DFT results

[r²SCAN] α-AlF₃ (R-3c), Ar at an interstitial site: nearest-neighbour Ar–F distance, charge state +1 = 2.14 Å